First-principles data

GGA-PBEsol run on (10-10)-oriented SrSiV2O8 surface (P-3), 13.8 Å film finished: CBM depth below vacuum = 5.61 eV
MS0 run on (001)-oriented Ti4Pd4Zn surface (I4/mmm), 7.6 Å film finished: density of states within about 0.2 eV of the Fermi energy = 1.003 states/eV per atom
MACE-MPA-0 (machine-learned potential) run on Zn4SiGe3O12 (R3) finished: incompressibility = 193 GPa
optB88-vdW run on InAlTe3 (R3m), two-dimensional crystal, 1 layer (remark: doubtful) finished: work function = 5.38 eV
DFT-LDA run on HfSnPt2Se8 (C2/m) finished: density of states within about 0.4 eV of the Fermi energy = 0.231 states/eV per atom
GGA-PBEsol run on CsKS (P4/nmm), neutral potassium vacancy (V_{K}), 24-atom cell, from the pure elements finished: energy of formation = 2.49 eV
r²SCAN run on Sc3Al2N5 (R-3m) finished: cell length a = 3.071 angstrom, lattice constant c = 37.37 angstrom
GGA-PBEsol run on HoCuPb (P63mc) finished: cell length a = 4.550 angstrom, lattice constant c = 7.368 angstrom, density = 10.95 g/cc, mean NN distance = 2.788 angstrom, shortest interatomic distance d_min = 2.706 angstrom
DFT-LDA run on (0001)-oriented Ag4CuS2 surface (R-3m), 14.2 Å film finished: calculated E_gap = 0.00 eV
HISS run on La2Ag2SiSn (P3m1), neutral interstitial nitrogen atom (N_{i}), 24-atom cell finished: density of states within about 0.4 eV of the Fermi energy = 0.212 states/eV per atom
GGA-PBEsol run on (100)-oriented ZrTi3N4 surface (I4/mmm), 8.6 Å film finished: work function = 2.59 eV
GGA-PBEsol run on (11-20)-oriented Mo2Ru4CuAl surface (R-3m), 4.3 Å film finished: specific surface energy = 2.63 J/m2
r²SCAN run on CrAu3 (I4/mmm), neutral interstitial nitrogen atom (N_{i}), 32-atom cell, Au-rich (remark: doubtful) finished: energy of formation = 2.33 eV
MACE-MPA-0 (machine-learned potential) run on Sr3CaY2O6 (Cm) finished: ΔE_f = -2.90 eV per atom
r²SCAN run on (100)-oriented Pt5Cu2Ga surface (Pbam), 8.1 Å film finished: calculated E_gap = 0.00 eV
PBEsol+DMFT run on HfFeGe (I4/mmm), (001) surface, 19.7 Å film finished: calculated E_gap = 0.00 eV
GGA-PBEsol run on KNaMg2P2 (P4mm), neutral magnesium vacancy (V_{Mg}), 24-atom cell (remark: doubtful) finished: net μ_spin per cell = 0.222 Bohr magnetons, maximum atom-resolved spin moment = 0.045 Bohr magnetons
r²SCAN run on Rh7Sn (Fm-3m) finished: cell length a = 7.718 angstrom
r2SCAN+SOC run on LuSn2 (Cmcm), (001) surface, 10.6 Å film finished: specific surface energy = 0.98 J/m2
SevenNet-0 (machine-learned potential) run on (110)-oriented V5CoPt4 surface (P4/mmm), 7.5 Å film finished: specific surface energy = 1.98 J/m2
r2SCAN+rVV10 run on TaNbCo5Ni (P4/mmm), neutral nickel vacancy (V_{Ni}), 32-atom cell, from the pure elements (remark: doubtful: it includes the strain energy of another functional's geometry) finished: energy of formation = 2.41 eV
HSE run on NiSn2 (Fm-3m), neutral Ni interstitial, 24-atom cell finished: density of states within about 0.4 eV of the Fermi energy = 0.312 states/eV per atom
r²SCAN run on cubic Mg2Ge finished: longitudinal sound speed in the polycrystalline material = 6.277 km/s, isotropic aggregate V_S = 3.997 km/s, Debye temperature from elastic constants = 471.3 K [experimental value: Debye temperature = 488 K]
HSE run on (110)-oriented TiIr2In surface (P4/mmm), 6.3 Å film finished: density of states within about 0.2 eV of the Fermi energy = 0.671 states/eV per atom